Calculated properties

| crystal | symmetry | case | theory | remark | result | measured |
|---|---|---|---|---|---|---|
| Mg3ZnSe4 | P-43m, no. 215 | - | hybrid DFT (HSE06) | - | theoretical energy gap 3.25 eV | - |
| RbK2Ag3P2 | R-3m, no. 166 | - | perturbation theory (r2SCAN) | - | high-frequency dielectric constant ε∞ used in the AMSET calculation 6.9 | - |
| PbMn2O6 | P-31m, no. 162 | - | r2SCAN+U | - | heat of formation -1.61 eV/atom | - |
| La4BiTe7 | P-42m, no. 111 | - | r2SCAN+rVV10 | - | density ρ 7.18 g/cm³; decomposition energy (negative if stable) 19 meV/atom; cohesion energy 4.67 eV/atom; total density of states (TDOS) at EF 0.16 per eV per atom | - |
| Pd4Te | Fdd2 | (101) surface | DFT (r2SCAN) | - | surface formation energy 1.03 J m-2 | - |
| La3Pd4Ge4 | Immm, no. 71 | - | DFT (PBEsol) | - | phonon-limited electrical resistivity at 300 K in the lowest-resistivity direction 69.10 μΩ-cm; electrical resistivity anisotropy ratio (max/min) 1.76; phonon contribution to the electrical resistivity at 77 K (Ziman formula) 18.85 μΩ-cm; phonon-limited temperature coefficient of resistivity α (300 K) 0.343 % per K; electron mean free time in the Drude model at 300 K 4.6 fs; DFT-PBEsol intraband plasma frequency 3.51 eV | - |
| CsNO3 | Pmmn, no. 59 | - | rev-vdW-DF2 | - | density ρ 3.74 g/cm³; decomposition energy (negative if stable) -140 meV/atom | CsNO3 (P31): density = 3.635 g/cm³ (X-ray) |
| MoAlGe | P3212, no. 153 | - | DFT (r2SCAN) | - | heat of formation -0.27 eV/atom | - |
| ZnTiNb2O8 | P2, no. 3 | - | r2SCAN+rVV10 | - | theoretical energy gap 2.96 eV | - |
| BaH2 | Pnma | - | phonons at Γ and the response to a field (r2SCAN) | - | static dielectric constant εs (AMSET input) 10.5; effective polar-optical-phonon (POP) energy 109 meV | - |
| AgMg2InSe4 | Cm, no. 8 | - | hybrid DFT (HSE06) | - | volume per atom 27.3 Å^3/atom | - |
| Sc4Te4Se | I4/m, no. 87 | - | r2SCAN+rVV10 | - | volume per atom 26.2 Å^3/atom | - |
| TlYTe2 | R-3m, no. 166 | temperature: 900, carriers: electrons, doping: 19 | r2SCAN's bands with HSE06's correction to the gap (with spin-orbit coupling) | - | theoretical band gap with SOC 0.89 eV | - |
| Ag2CdSiTe4 | I-42m, no. 121 | - | HSE06+D3 | - | magnetic moment per atom 0.00 Bohr magnetons per atom | - |
| delafossite CuAlO2 | R-3m, no. 166 | - | DFT (r2SCAN) | - | c-axis lattice thermal conductivity at 300 K from the Boltzmann transport equation with r2SCAN 74.78 W/(m K); Λ50 at 300 K (phonon BTE, r2SCAN) 83.4 nm; κL (avg., isotopically pure, 300 K, r2SCAN-BTE) 63.33 W/(m K); τ_4ph⁻¹/τ_tot⁻¹ for heat-carrying modes (r2SCAN-BTE, T = 300 K) 9.1 %; lattice thermal conductivity along the most conductive direction at 300 K (r2SCAN) 74.78 W/(m K) | thermal conductivity = 3.5 W/(m K) (delafossite, 298 K) |
| In4Se3S | R3m, no. 160 | - | hybrid DFT (HSE06) | - | theoretical direct band gap 1.26 eV | - |
| Bi2TeS2 | R3m, no. 160 | - | r2SCAN+rVV10 | - | lowest zone-center optical phonon frequency 37 1/cm; max. Gamma-point phonon frequency (incl. LO/TO splitting) 245 1/cm; mean polar phonon frequency 84 1/cm | - |
| Ti2MoZn | P4/mmm, no. 123 | (001) facet | r2SCAN+rVV10 | - | surface formation energy 2.01 J m-2 | - |
| MgZn4S5 | P3m1, no. 156 | - | hybrid DFT (HSE06) | - | theoretical energy gap 3.39 eV | - |
| Ti2As3Se | P4mm, no. 99 | - | DFT (r2SCAN) | - | modulus of rigidity (G) 60 GPa; Young's modulus of elasticity 153 GPa | - |
| Y6Ag2In | Immm | - | DFT (r2SCAN) | - | volume per atom 28.3 Å^3/atom | - |
| DyCoB4 | Pbam, no. 55 | - | a learned potential, at 300 K with vibrations, on a structure that the potential relaxed and DFT didn't | - | V(300 K) from an ML potential including phonons 9.50 Å^3/atom | - |
| La6UO12 | R-3, no. 148 | - | hybrid DFT (HSE06) | - | magnetic moment per atom 0.00 Bohr magnetons per atom | - |
| Ta2Pd3Se8 | Pbam, no. 55 | temperature: 300, carriers: holes, doping: 19 | DFT (r2SCAN) | - | hole mobility μh at 300 K along the second-highest-mobility axis (AMSET) 21 cm2/V·s; POP share of the total hole scattering rate at 300 K (pure crystal) 86 %; Fröhlich scattering rate for holes in the pristine material at 300 K 36.7 per ps; μh (p = 10¹⁹ cm⁻³, 300 K, AMSET) 13 cm2/V·s; electrical conductivity σ computed with AMSET for 10¹⁹ cm⁻³ hole doping at 300 K 20 S/cm; p-type PF_max (AMSET, best axis, 300 K) 18.1 μW/(cm K²) | - |
| CuMgP2O7 | P21/c, no. 14 | - | r2SCAN+U | - | volume per atom 10.8 Å^3/atom | - |
| YRu2Ge2 | I4/mmm | - | DFT (r2SCAN) | - | density ρ 8.21 g/cm³; decomposition energy (negative if stable) -91 meV/atom; cohesion energy 5.60 eV/atom; total density of states (TDOS) at EF 0.44 per eV per atom | - |
| CaLaCoNbO6 | Pc, no. 7 | - | hybrid DFT (HSE06) | - | theoretical direct band gap 3.90 eV | - |
| Ca4SmO(BO3)3 | Cm, no. 8 | - | hybrid DFT (HSE06) | 4f levels left out | theoretical direct band gap 6.16 eV | - |
| Ag2SiO3 | P212121, no. 19 | - | DFT (PBEsol) | - | magnetic moment per atom 0.00 Bohr magnetons per atom | - |
| Pd8In2Sb | P4/mmm | - | DFT (r2SCAN) | - | density ρ 10.78 g/cm³; decomposition energy (negative if stable) 4 meV/atom; cohesion energy 4.14 eV/atom; total density of states (TDOS) at EF 0.24 per eV per atom | - |
| Ga4SbAs3 | P-43m, no. 215 | - | r2SCAN+rVV10 | - | heat of formation -0.35 eV/atom | - |
| Zn3Se2S | Cc | - | DFT (r2SCAN) | - | lattice thermal conductivity κa at 300 K from r2SCAN BTE calculations 15.34 W/(m K); lattice thermal conductivity along the b axis at 300 K (BTE, r2SCAN) 13.69 W/(m K); c-axis lattice thermal conductivity at 300 K from the Boltzmann transport equation with r2SCAN 15.02 W/(m K); Λ50 at 300 K (phonon BTE, r2SCAN) 205.9 nm; κL (avg., isotopically pure, 300 K, r2SCAN-BTE) 15.11 W/(m K); τ_4ph⁻¹/τ_tot⁻¹ for heat-carrying modes (r2SCAN-BTE, T = 300 K) 13.5 % | - |